DFT results

Compound, Symmetry, System, Functional, Remark, Surface energy σ [J/m^2]
ZnHPO4·H2O, P1, (001) surface, r2SCAN+rVV10, may be polar, 0.9
BaMgO2, P3_121, (10-12) surface, r2SCAN, -, 1.1
NdCuTe2, P2_1/c, (001) surface, r2SCAN, -, 0.4
Mg2CdO3, P-3m1, (10-12) surface, r2SCAN, -, 0.9
CdZn3S4, P-43m, (100) surface, r2SCAN+rVV10, -, 0.8
Zr2O, P312, (2-1-12) surface, r2SCAN, -, 1.8
Sr2Pd3In, R-3m, (10-11) surface, r2SCAN, -, 0.8
TaGe, P213, (110) surface, r2SCAN, -, 1.8
chalcopyrite cadmium tin phosphide, -, (103) surface, r2SCAN, -, 0.7
PtO (platinum(II) oxide), P4_2/mmc, (001) surface, r2SCAN, -, 1.1
AcIr3Zn2, P6/mmm, (11-21) surface, r2SCAN, -, 1.6
antiperovskite Sc3InN, -, (111) surface, r2SCAN, -, 1.8
Zn3CrN4, Pmn21, "(120) surface, no spin", r2SCAN, -, 1.1
NiAuIn4, P4/mmm, "(101) surface, nonmagnetic calculation", r2SCAN, -, 0.8
Mg2Te3O8, C2/c, (111) surface, r2SCAN, -, 0.5
Cu2MgSnTe4, I-42m, (001) surface, r2SCAN, may be polar, 0.7
BeSnAsP, Cc, (110) surface, r2SCAN, may be polar, 1.0
Gd2Mo3O12 (gadolinium molybdate), C2/c, (010) surface, r2SCAN+U, -, 0.5
ThPtSi, P-6m2, (10-11) surface, r2SCAN, -, 1.3
InAl4Sb5, Imm2, (100) surface, r2SCAN+rVV10, -, 0.7
Pb2Te3, C2/c, (11-1) surface, r2SCAN+rVV10, -, 0.3
Sm3Mg4Ga4, Immm, (011) surface, r2SCAN, -, 1.2
Hf2Sn, Pnma, (210) surface, r2SCAN+rVV10, -, 1.8
TmIn(BO3)2, R-3, (01-12) surface, r2SCAN, -, 1.2